{"compound": "ThSe(100) on IrO₂(110)", "method": "r2SCAN+rVV10", "work of separation [J m⁻²]": 4.46, "minimum interfacial distance [Å]": 2.09, "contact potential difference [eV]": -2.94}
{"compound": "KMgF₃(110) with a Ca₂V₂O₇(001) overlayer", "method": "r2SCAN+rVV10 with HSE06 band edges", "E_v(Ca₂V₂O₇) - E_v(KMgF₃) [eV]": 1.87, "E_c(Ca₂V₂O₇) - E_c(KMgF₃) [eV]": -3.42}
{"compound": "crystalline W3Zr on amorphous ZrO2 with 2 O/nm² between them", "method": "r2SCAN with HSE06 band edges", "remark": "a learned potential made the glass; doubtful", "Schottky barrier to the valence band [eV]": 4.117}
{"compound": "Mg₂La on top of 6H-SiC(0001̄)", "method": "r2SCAN", "interface energy [J m⁻²]": 1.27}
{"compound": "Cr₂AlC(0001) on CeO₂(111)", "method": "r2SCAN+rVV10", "minimum interfacial distance [Å]": 1.87, "interface dipole barrier [eV]": 0.17}
{"compound": "junction between GaP0.1875As0.8125 and GaP0.75As0.25, strained to GaP0.1875As0.8125 (001)", "method": "HSE06 + spin-orbit coupling", "E_c(GaP0.75As0.25) - E_c(GaP0.1875As0.8125) [eV]": 0.045, "E_v(GaP0.1875As0.8125) - E_v(GaP0.75As0.25) [eV]": 0.168, "calculated bandgap of GaP0.1875As0.8125 [eV]": 1.554, "calculated bandgap of GaP0.75As0.25 [eV]": 1.767}
{"compound": "ThN(111) on hexagonal GaN(0001)A", "method": "r2SCAN+rVV10", "minimum interfacial distance [Å]": 2.28, "interface dipole barrier [eV]": -2.31}
{"compound": "I4/mcm TiSb2(110) on Pm-3m ThRh3(100)", "method": "r2SCAN+rVV10", "work of separation [J m⁻²]": 3.92, "minimum interfacial distance [Å]": 2.39, "contact potential difference [eV]": -0.13}
{"compound": "GaSb(110) on CdSnAs₂(110)", "method": "r2SCAN+rVV10", "work of separation [J m⁻²]": 1.37, "minimum distance across the interface [Å]": 2.42, "interface dipole potential step [eV]": -0.07}
{"compound": "crystalline CrRu on a HfO₂ substrate, with 4.5 interfacial O atoms per nm²", "method": "r2SCAN", "remark": "a learned potential made the glass", "workfunction of the detached gate metal [eV]": 5.315, "unrelaxed work of separation [J m⁻²]": 2.413}
{"compound": "ScPd on O-terminated diamond(110)", "method": "r2SCAN with HSE06 band edges", "remark": "this method failed its lab check", "Schottky barrier to the conduction band [eV]": 4.23, "Schottky barrier to the valence band [eV]": 1.06}
{"compound": "Ru3Re on amorphous Al2O3", "method": "r2SCAN", "remark": "a learned potential made the glass; this method failed a lab check: effective work function on HfO₂", "effective work function [eV]": 4.425}
{"compound": "IrSn on a HfO₂ substrate", "method": "r2SCAN", "remark": "a learned potential made the glass; this method failed a lab check: effective work function on HfO₂", "effective work function [eV]": 4.398}
{"compound": "Pt(111)–monolayer PtS₂ interface", "method": "r2SCAN+rVV10 with HSE06 band edges", "remark": "this method failed a lab check: a barrier's change between two contacts, against spectra", "Schottky barrier to the conduction band [eV]": 1.229, "Schottky barrier to the valence band [eV]": 1.421}
{"compound": "Co₂MnSn(111) on Pt(111)", "method": "r2SCAN+rVV10", "work of separation [J m⁻²]": 4.70, "minimum interfacial distance [Å]": 2.46, "contact potential difference [eV]": -1.68}
{"compound": "Te(101̄0) with a LaN(100) overlayer", "method": "r2SCAN+rVV10 with HSE06 band edges", "E_v(LaN) - E_v(Te) [eV]": -0.62, "E_c(LaN) - E_c(Te) [eV]": -0.39}